Calculated properties

With PBEsol, we obtain for Al<sub>2</sub>TiLa<sub>5</sub>C<sub>2</sub> in I4/mmm, no. 139 an incompressibility of 69 GPa.

Calculations on PdSi<sub>2</sub> in Fm-3m, no. 225 with PET-OMAD-S (machine-learned potential) yield an incompressibility of 134 GPa.

Calculations on CdZn4Te4S in I-4 with Stillinger-Weber (force field) yield an incompressibility of 68 GPa.

Calculations on Al<sub>3</sub>PAsSb in P3m1, no. 156 with PBEsol yield an incompressibility of 68 GPa.

Calculations on CuAu<sub>2</sub>SbSe<sub>4</sub> in I-42m, no. 121 with PET-MAD-S 1.6 (machine-learned potential) yield an incompressibility of 62 GPa.

Calculations on Ba<sub>4</sub>O<sub>3</sub> in P-43m, no. 215 with MACE-MPA-0 (machine-learned potential) yield an incompressibility of 23 GPa.

With PET-OMAD-S (machine-learned potential), we obtain for Sc2InN3 in P21/m an incompressibility of 190 GPa.

Calculations on GaIn<sub>3</sub>Au<sub>2</sub>Ti<sub>2</sub> in Fmmm, no. 69 with PBEsol yield an incompressibility of 116 GPa.